NZn3Zr3 (Fd-3m) was studied in r²SCAN, from the Fermi surface, where its ⟨ωp⟩ equals 1.92 eV. Within r²SCAN+rVV10, from the Fermi surface, In3Pt2 (P-3m1) is found to have a ⟨ωp⟩ of 5.44 eV. Within r²SCAN, from the Fermi surface, YZr3N4 (Pm-3m) is found to have a ⟨ωp⟩ of 7.27 eV. Within r²SCAN, from the Fermi surface, Al2InPd5 (I4/mmm) is found to have a ⟨ωp⟩ of 6.04 eV. AgSc2Zr (Fm-3m) was studied in r²SCAN, from the Fermi surface, where its ⟨ωp⟩ equals 3.16 eV. C3Hf4N (R-3m) was studied in r²SCAN, from the Fermi surface, where its ⟨ωp⟩ equals 4.72 eV. In2Sn5Bi2 (C2/m) was studied in r²SCAN+rVV10, from the Fermi surface, where its ⟨ωp⟩ equals 6.49 eV. Within r²SCAN, from the Fermi surface, Ca2HgTl (Fm-3m) is found to have a ⟨ωp⟩ of 6.20 eV. TcZn3Zr4 (Im-3m) was studied in r²SCAN, from the Fermi surface, where its ⟨ωp⟩ equals 3.27 eV. Ge2Pt (Pnnm) was studied in r²SCAN, from the Fermi surface, where its ⟨ωp⟩ equals 4.28 eV. Within r²SCAN, from the Fermi surface, Cd3InRb2 (Pmma) is found to have a ⟨ωp⟩ of 3.21 eV. Within r²SCAN, from the Fermi surface, PPdSr (P63/mmc) is found to have a ⟨ωp⟩ of 4.81 eV.